Q: What does r²SCAN give for BiLuYO2 in #67 (2 + 2 superlattice)?
A: The near-Fermi-level density of states (DOS, window half-width ≈ 0.4 eV) is 0.082 states/eV per atom.

Task: estimate the PBEsol+SOC result for CaCoSi in P4/nmm.
Answer: near-Fermi-level density of states (DOS, window half-width ≈ 0.4 eV) 0.634 states/eV per atom

Q: What does mBEEF give for InAg2 in #63?
A: The near-Fermi-level density of states (DOS, window half-width ≈ 0.4 eV) is 0.265 states/eV per atom.

Q: What does LDA give for VGe2 in #139?
A: The near-Fermi-level density of states (DOS, window half-width ≈ 0.4 eV) is 0.457 states/eV per atom.

Q: What does HSE06 give for PbSnPt10 in #51 (2 + 2 superlattice)?
A: The near-Fermi-level density of states (DOS, window half-width ≈ 0.4 eV) is 0.628 states/eV per atom.

Q: What does GGA-PBEsol give for Pt2Rh2CuAl3 in Pmmm (1 + 1 superlattice)?
A: The near-Fermi-level density of states (DOS, window half-width ≈ 0.4 eV) is 0.284 states/eV per atom.

Task: estimate the AM05 result for CdNiPtTi in #119.
Answer: near-Fermi-level density of states (DOS, window half-width ≈ 0.4 eV) 0.758 states/eV per atom

Task: estimate the r2SCAN+SOC result for CuPtBa2 in #160.
Answer: near-Fermi-level density of states (DOS, window half-width ≈ 0.4 eV) 0.707 states/eV per atom

Q: What does r²SCAN give for AlInZrTa in #99?
A: The near-Fermi-level density of states (DOS, window half-width ≈ 0.4 eV) is 0.470 states/eV per atom.

Q: What does WC give for LaCuAuGa2 in I-4m2?
A: The near-Fermi-level density of states (DOS, window half-width ≈ 0.4 eV) is 0.591 states/eV per atom.

Task: estimate the vdW-DF result for Ni2Rh4Sc2BC in #123 (1 + 1 superlattice) (remark: doubtful: the average over energy may be far from the value at the Fermi level itself, and can even change the other way).
Answer: near-Fermi-level density of states (DOS, window half-width ≈ 0.4 eV) 0.505 states/eV per atom

Q: What does r²SCAN give for ordered Ta0.5Nb0.5Co3 in #123 (1 + 1 superlattice)?
A: The near-Fermi-level density of states (DOS, window half-width ≈ 0.4 eV) is 0.838 states/eV per atom.

Task: estimate the LDA result for IrCoTi8 in #11 (2 + 2 superlattice).
Answer: near-Fermi-level density of states (DOS, window half-width ≈ 0.4 eV) 1.319 states/eV per atom

Task: estimate the r²SCAN result for RhNiW in #38 (1 + 1 superlattice).
Answer: near-Fermi-level density of states (DOS, window half-width ≈ 0.4 eV) 0.663 states/eV per atom

Task: estimate the GGA-PBEsol result for B2 GaCo.
Answer: near-Fermi-level density of states (DOS, window half-width ≈ 0.4 eV) 0.623 states/eV per atom

Task: estimate the r²SCAN result for BaAu3Ga in I4mm.
Answer: near-Fermi-level density of states (DOS, window half-width ≈ 0.4 eV) 0.404 states/eV per atom

Task: estimate the optB88-vdW result for AlTiZrHfN in #38 (1 + 1 superlattice).
Answer: near-Fermi-level density of states (DOS, window half-width ≈ 0.4 eV) 0.579 states/eV per atom

Task: estimate the AM05 result for PtPdSi in #129.
Answer: near-Fermi-level density of states (DOS, window half-width ≈ 0.4 eV) 0.224 states/eV per atom

Task: estimate the HSE06 result for PbSnTe2 in #187 (2 + 2 superlattice).
Answer: near-Fermi-level density of states (DOS, window half-width ≈ 0.4 eV) 0.088 states/eV per atom

Task: estimate the BEEF-vdW result for Sc2SiSe in #63.
Answer: near-Fermi-level density of states (DOS, window half-width ≈ 0.4 eV) 0.511 states/eV per atom

Q: What does r²SCAN give for Zr4Pt4SiGe3 in Pm?
A: The near-Fermi-level density of states (DOS, window half-width ≈ 0.4 eV) is 0.242 states/eV per atom.

Task: estimate the rSCAN result for ZnAlAu in #129 (1 + 1 superlattice).
Answer: near-Fermi-level density of states (DOS, window half-width ≈ 0.4 eV) 0.329 states/eV per atom

Q: What does OFR2 give for AlNb6Sb in #200 (1 + 1 superlattice)?
A: The near-Fermi-level density of states (DOS, window half-width ≈ 0.4 eV) is 1.089 states/eV per atom.

Q: What does WC give for Sn3In3Ni4 in #10 (1 + 1 superlattice)?
A: The near-Fermi-level density of states (DOS, window half-width ≈ 0.4 eV) is 0.416 states/eV per atom.

Q: What does r²SCAN give for Mn2HfAsP in #123 (1 + 1 superlattice)?
A: The near-Fermi-level density of states (DOS, window half-width ≈ 0.4 eV) is 0.751 states/eV per atom.

Q: What does LDA give for ordered Cd0.5Hg0.5Se in #166?
A: The near-Fermi-level density of states (DOS, window half-width ≈ 0.4 eV) is 0.423 states/eV per atom.

Task: estimate the LAK result for SrPt2SnSi in P4/nmm (remark: doubtful: the cells may differ in a second way, such as a distortion that only some of them made, so their differences needn't come from the stated change).
Answer: near-Fermi-level density of states (DOS, window half-width ≈ 0.4 eV) 0.393 states/eV per atom

Q: What does HSE06 give for CoOs3Sc2 in #166?
A: The near-Fermi-level density of states (DOS, window half-width ≈ 0.4 eV) is 0.490 states/eV per atom, the spin polarisation of the electronic states near the Fermi level is -23.84 % and the maximum atom-resolved spin moment is 1.832 Bohr magnetons.

Task: estimate the r²SCAN result for Cu3Ti2 in #139.
Answer: near-Fermi-level density of states (DOS, window half-width ≈ 0.4 eV) 0.626 states/eV per atom, spin polarisation of the electronic states near the Fermi level 0.62 % and maximum atom-resolved spin moment 0.468 Bohr magnetons

Task: estimate the r²SCAN result for Cu3Co in #139.
Answer: near-Fermi-level density of states (DOS, window half-width ≈ 0.4 eV) 0.428 states/eV per atom, spin polarisation of the electronic states near the Fermi level -33.75 % and maximum atom-resolved spin moment 1.864 Bohr magnetons

Q: What does GFN1-xTB (tight binding) give for NbSeS in #156 (2 + 2 superlattice)?
A: The near-Fermi-level density of states (DOS, window half-width ≈ 0.4 eV) is 0.975 states/eV per atom.

Task: estimate the HSE06 result for Ag2Ca in #191.
Answer: near-Fermi-level density of states (DOS, window half-width ≈ 0.4 eV) 0.325 states/eV per atom